Calculated properties

## amorphous SiO2 with 4.1 OH/nm², band of the bend of OH bonded to Si (the higher in wavenumber of 2 such; one mode per cell) at the reacting site before the step O-H* + O-Ru(EtCp)* → (O)2Ru* + EtCpH (earlier: Ru(EtCp)(dmpd) binds at O-H and loses dmpd as Hdmpd; dmpd = 2,4-dimethylpentadienyl), 1.5 nm² surface cell
r2SCAN+rVV10 results
remark: not checked against measurements; one small patch, and a learned potential made the glass
infrared intensity (per cell, field normal to the surface): 9.7 km/mol

## TiN(001)/m-ZrO2(010)/TiN(001) (+5.5 O/nm²), O atom (bonded to 1 C at 1.30 Å, 1 Ti at 2.08 Å and 1 Zr at 2.18 Å; bonded to the added C; 1.7 Å into the monoclinic ZrO2(010) from the electrode's outer plane) at interstitial C (1.3 Å outside the electrode's outer plane) in a stack
LAK ΔSCF on r2SCAN geometries results
remark: atoms' shifts narrowly missed their lab check; one small model of the interface; the oxide's binding energies are probably too high
core-level O 1s binding energy (from the Fermi level, calibrated to one measured line): 532.68 eV

## aqueous cleavage of the Ge-O bond of GeH2(GeH3)-OH (a cluster model of germanium) by HF with H3O⁺, microsolvated by 3 additional H2O, c(preassociated etchant) = 1 mol/L, associative path
ωB97M-V/C-PCM//B3LYP-D4 results
remark: this method missed its lab check
Gibbs energy of the reactant complex relative to the separated reactants (25 °C): 7.8 kJ/mol
Gibbs energy of the product complex relative to the separated reactants (25 °C): 7.0 kJ/mol

## amorphous InGaZnO4 with 6.9 OH/nm², reaction O-HfCl3* + H2O → O-HfCl2(OH)* + HCl (co-reactant's ligand exchange; following O-H* + HfCl4 → O-HfCl3* + HCl; the grafted Hf is bonded to one O and one OH of the surface), 1.16 nm² supercell
transition-state theory on HSE06-D3(BJ)//r2SCAN+rVV10 results
remark: r2SCAN+rVV10 missed its lab check on barriers; a higher saddle may lie on the way; one patch of a glass that a learned potential made; other bonds change too; the products lie above the transition state; the reference surface relaxed to a lower form; the saddle may be that of another motion; this method's largest rise lies between other states
log10 of the rate of crossing the barrier in s⁻¹ (from the gas at 1 Torr, per free site, 300 °C): 1.7
log10 of the rate of crossing the barrier in s⁻¹ (from the gas at 1 Torr, per free site, 400 °C): 2.0